Substitutional Pt (PtSi) in diamond cubic Si (Fd-3m, no. 227) (spin magnetic moments of 1 and 0 μB in charge states +1 and 0, respectively) was studied in DD-r2SCAN (remark: the spin is unsure; other motions may carry the capture; the carrier changes its orbital on the way; such barriers missed their lab check, and real ones can be far lower), where its Marcus capture barrier (electron capture at charge +1) equals 0.65 eV.